First-principles data

When CoIn$_{8}$ (P31m) is calculated with r²SCAN, the density of states within about 0.4 eV of the Fermi level is 0.474 states/eV per atom.
We ran HSEsol on CuGa4AlO8 (F-43m) and found that its density of states within about 0.4 eV of the Fermi level is 0.035 states/eV per atom.
When Ir7Zn (Fm-3m) is calculated with optB86b-vdW (remark: doubtful), the density of states within about 0.4 eV of the Fermi level is 0.820 states/eV per atom.
When HfIr$_{9}$Nb$_{2}$ (P-3m1) is calculated with PBEsol, the density of states within about 0.4 eV of the Fermi level is 0.487 states/eV per atom, the shear modulus (Hill average) is 205.8 GPa, the Young's modulus (Hill average) is 512.1 GPa, the highest zone-centre vibration of the computed cell is 223.8 cm⁻¹, the energy of mixing from NbIr3 and HfIr3 in the Pm-3m structure is -13.90 meV/atom and the Poisson's ratio (Hill average) is 0.244.
When neutral Hf on the Ta site (next to 4 Hf, 4 Si and 7 Ta) in HfSi$_{2}$Ta$_{3}$ (Fmm2) (36-atom supercell) is calculated with r2SCAN+SOC, the density of states within about 0.4 eV of the Fermi level is 0.507 states/eV per atom.
We ran HSE06 on Ag substituting for Ni in ZrIr2Ni (P4/mmm) (1 in 8) and found that its density of states within about 0.4 eV of the Fermi level is 0.595 states/eV per atom.
We ran PBEsol on a neutral Ga-site vacancy (next to 2 Ga and 8 Ti) in Ga$_{3}$Ti$_{5}$ (C2/c) (32-atom supercell) (remark: doubtful: it relaxed to a cell whose proportions differ from the given one's by over 8%) and found that its density of states within about 0.4 eV of the Fermi level is 1.127 states/eV per atom, its spin polarisation near the Fermi level is -4.59 %, its net spin moment of the cell is 9.739 μB and its largest spin moment on one atom is 0.669 μB.
When a neutral Ag-site vacancy (site 2 of 7) in Ag$_{14}$AuBi (Amm2) (32-atom supercell) is calculated with LDA, the density of states within about 0.4 eV of the Fermi level is 0.302 states/eV per atom.